Simulation summary

r²SCAN predicts that a (010)-oriented surface of CGeSi6 (Cm) (3.7-Å-thick slab) has a mean nearest-neighbour (NN) spacing of 2.046 angstrom, a film thickness (nucleus to nucleus) of 3.074 angstrom and a shortest interatomic distance of 1.770 angstrom. GGA-PBEsol gives a 2D sheet of Al3BN4 a mean nearest-neighbour (NN) spacing of 1.621 angstrom, a thickness t measured between outermost atomic centres of 0.000 angstrom, an a of 5.946 angstrom, an average distance d_avg from B to the 3 nearest atoms of 1.514 angstrom and an average distance d_avg from Al to the 3 nearest atoms of 1.790 angstrom.